We ran PBEsol on the solute element Ru at the (111)-oriented free surface of elemental rhodium in No. 225 (surface: vicinal (332) (unreconstructed), step: B (close-packed, triangular microfacet), terrace width: 12.3 Å, line density: 1 Ru/8.0 Å of step, site: substitutional Ru_Rh in the step edge) and found that its atomic magnetic moment of ruthenium is 0.0 μ_B.